{"formula": "Sn2SSe", "case": "freestanding sheet, isotropic in-plane strain of +0.75%", "xc": "DFT-PBEsol", "ionization potential (IP) [eV]": 4.41}
{"formula": "MgPt2", "sg": "Pnma", "xc": "DFT-HSE06", "electronic DOS in a window of about ±0.4 eV centered on the Fermi energy [states/eV per atom]": 0.323, "G_VRH [GPa]": 72.80, "Young's modulus (Voigt–Reuss–Hill average) [GPa]": 191.6, "Poisson's ratio (Voigt–Reuss–Hill average)": 0.316, "isotropic aggregate V_P [km s⁻¹]": 4.250, "polycrystalline transverse sound velocity [km s⁻¹]": 2.204}
{"formula": "orthorhombic GaAgAu4", "sg": "Cmmm", "xc": "DFT-PBEsol", "atomic volume [A^3/atom]": 16.7}
{"formula": "monoclinic AlIn3N3As", "sg": "Pm", "case": "under biaxial strain of +1.2% in the (100) plane", "xc": "DFT-PBEsol", "atomic volume [A^3/atom]": 17.1}